Simulation summary

AlN (P63mc) with O on 2.78% of the N sites (1.3×10²¹ cm⁻³), periodic array of neutral dopants, at the undoped r2SCAN lattice, no spin-orbit coupling
functional: DFT-r2SCAN
remark: the same calculation in HSE06 missed its lab check
c-axis optical effective mass of the undoped host at the same electron density in the rigid-band approximation: 0.453 m0
in-plane (⊥ c) electron optical mass for the rigid-band host at equal carrier concentration: 0.523 m0

Ti2AlC (space group P63/mmc, hexagonal), hafnium diffusing by the vacancy mechanism, substitutional on the Al site, paired with V_Al
functional: DFT-r2SCAN
net atomic charge of Hf from Bader analysis, lowest-energy state: -0.03 e
μ(Hf) in the lowest-energy state: 0.28 Bohr magnetons
ground-state relaxation volume: 3.8 Å3
closest Hf-Ti contact in the lowest-energy structure: 2.91 angstrom
closest Hf-Al contact in the lowest-energy structure: 3.03 angstrom

a single Fe adatom on W(211)
functional: transition-state theory on r2SCAN+rVV10 with PBEsol's prefactor
remark: this method missed its lab check on barriers; the slab's magnetism may be an artefact
jump rate per path in the next-easiest direction after the easiest at 25 °C: 1e-15 s⁻¹
jump rate per path in the next-easiest direction after the easiest at 100 °C: 3.4e-10 s⁻¹
jump rate per path in the next-easiest direction after the easiest at 250 °C: 0.00068 s⁻¹
jump rate per path in the next-easiest direction after the easiest at 400 °C: 2.1 s⁻¹

CO2 on hydroxylated w-ZnO(0001) with 5.6 bridge-bonded OH per nm², molecular adsorption, coverage 0.92 nm⁻²
functional: rev-vdW-DF2//r2SCAN+rVV10
remark: not checked against measurements; the slab has an unscreened polarization field; a bond of the surface opens
adsorption energy, defined as E(adsorbate/surface) − E(surface) − E(free adsorbate): -1.33 eV

Mn solute at the fcc Ir Σ5 (001) twist boundary, substitutional at Ir site, 1.35 solute atoms/nm²
functional: DFT (LDA)
magnetic moment of the Mn solute: 3.12 Bohr magnetons

RuH2(PF3)* fragmentation step giving RuH2* + PF3* on a RuAl(110) slab with an Al/Ru mixed termination
functional: harmonic transition-state theory on r2SCAN+rVV10//rev-vdW-DF2
remark: the same calculation in rev-vdW-DF2 missed its lab check on barriers; a ligand is bound by another atom than usual; the saddle has no imaginary mode on a rigid slab; the energy of spin polarization is rev-vdW-DF2's; the slab's lower magnetic state isn't used
log10 k_f(200 °C) in s⁻¹: 11.2
log10 k_f(300 °C) in s⁻¹: 11.5
log10 k_f(400 °C) in s⁻¹: 11.7

zinc-blende GaAs (space group F-43m), Si on As's site next to a vacancy of As, charge +1, spin 1/2, about Cs symmetry, nucleus: Ga with 4 As at 2.45 to 2.47 Å, 4.02 Å from the atom with the most spin, mean of 2 alike
functional: PBEsol on HSE06 geometries
remark: this charge is never the stable one; the isotropic part lacks core polarization
isotropic hyperfine parameter a(⁶⁹Ga): 41.5 MHz
axial hyperfine coupling constant b of ⁶⁹Ga (with A∥ = a + 2b): 3.55 MHz

CHCHNH2 adsorbed on CoSi2(110) exposing both Co and Si atoms
functional: rev-vdW-DF2
remark: this method missed its lab check
formation energy referenced to gas-phase CH4, NH3 and H2: 1.59 eV